Task: estimate the PET-OMat-S (machine-learned potential) result for Ba8Ir4CuAu3 in R3m, #160.
Answer: enthalpy of mixing ΔH_mix from the R3m end members Ba2IrCu and Ba2IrAu 8.081 meV per atom

Task: estimate the DFT-HSE06 result for In3Ga2P4Sb(010) surface in Cm, #8 (6.2 Å film).
Answer: calculated direct gap E_g,dir 1.280 eV

Q: What does DFT-r2SCAN give for Li_Cu in Ca4Cu in Cc, #9 (1 in 6)?
A: The lattice constant a is 9.741 Å, the b-axis lattice constant is 9.723 Å, the unit-cell parameter c is 7.435 Å, the ⟨d_NN⟩ (dopant site, 8-fold coordination) is 3.369 Å and the atomic volume change ΔΩ/Ω_0 is 2.375 %.

Task: estimate the DFT-HSE06 result for a (010) slab of barium manganese fluoride (BaMnF4) in Cmc21, #36 (15.1 Å film) (remark: not the ground state).
Answer: calculated bandgap energy 4.3 eV

Q: What does PET-MAD-S 1.6 (machine-learned potential) give for Y3PdAg2 in P4/mmm?
A: The C44 is 28.97 GPa, the ν_H is 0.326, the aggregate compressional wave velocity V_P is 3.886 km/s, the shear sound speed (polycrystalline) is 1.974 km/s and the Debye temperature from elastic constants is 231.2 K.

Q: What does DFT-r2SCAN give for LaScAl2O6 in P4/mmm, #123?
A: The theoretical density is 5.474 g/cm3, the avg. NN distance r_NN is 1.998 Å, the average distance between La and its 12 nearest neighbours is 2.642 Å and the average distance between Sc and its 12 nearest neighbours is 2.590 Å.

Task: estimate the HSE12s result for La2Ir2Cu in C2/m, #12.
Answer: N(E) within ~0.4 eV of E_F 0.469 states/eV per atom

Task: estimate the optB88-vdW result for the (11-20) surface of Rh2Zn4GeSi in P-6m2 (8.1 Å film).
Answer: calculated bandgap energy 0.0 eV